{"compound": "HfI3", "space_group": "P-31m", "system": "neutral I interstitial, 24-atom cell, I-rich", "method": "PET-OMAD-S+D3(BJ) (machine-learned potential)", "E_f [eV]": 1.2}
{"compound": "(11-20) InGaAs2 surface", "space_group": "R-3m, No. 166", "system": "9.6 Å thick layer", "method": "DFT-LDA", "E_vac − EF [eV]": 4.9}
{"compound": "Ta2W2SSe7", "space_group": "P3m1, No. 156", "method": "rVV10", "density of electronic states g(E) within roughly 0.4 eV on either side of the Fermi level [states/eV per atom]": 0.384}
{"compound": "BaAgSF", "space_group": "P4/nmm", "system": "(100) surface, 16.8 Å film", "method": "HISS", "ionization potential [eV]": 4.8}
{"compound": "Rh3Si", "space_group": "I4/mcm, No. 140", "method": "DFT (PBEsol)", "incompressibility [GPa]": 268}
{"compound": "Ba2Ir2SnSi", "space_group": "P4mm", "system": "Sb substituting for Sn, 1 in 4", "method": "DFT-LDA", "remark": "doubtful: it includes the strain energy of another functional's geometry", "substitution energy [eV]": 0.2}
{"compound": "W2Mo7Pt3", "space_group": "Pm, No. 6", "system": "substitutional Ta impurity at the W site (site 2 of 2), 1/4 substitution", "method": "r2SCAN+SOC", "density of electronic states g(E) within roughly 0.4 eV on either side of the Fermi level [states/eV per atom]": 0.809}
{"compound": "MAX-phase Zr2InN", "system": "substitutional Sc impurity at the Zr site, 1/16 substitution", "method": "HISS", "density of electronic states g(E) within roughly 0.4 eV on either side of the Fermi level [states/eV per atom]": 0.305}
{"compound": "fluorite-type AuAl2", "system": "substitutional Ge impurity at the Al site, 1/16 substitution", "method": "rMGGAC", "density of electronic states g(E) within roughly 0.4 eV on either side of the Fermi level [states/eV per atom]": 0.266}
{"compound": "Pt3Ag5", "space_group": "P4/mmm", "system": "Cd substituting for Ag (site 2 of 3), 1 in 20", "method": "DFT (PBEsol)", "substitution energy [eV]": -0.6}
{"compound": "In3Ga3As2Sb4", "space_group": "Cm", "system": "neutral In-on-Sb antisite (next to 4 In), 36-atom cell, from the pure elements", "method": "DFT (PBEsol)", "remark": "doubtful", "E_f [eV]": 1.2}
{"compound": "Sb3Te2Se2", "space_group": "C2/m, No. 12", "method": "r2SCAN meta-GGA", "lattice parameter a [Å]": 14.15, "unit cell dimension b [Å]": 4.227, "cell length c [Å]": 7.426, "∠(a, c) of the conventional cell [°]": 95.32}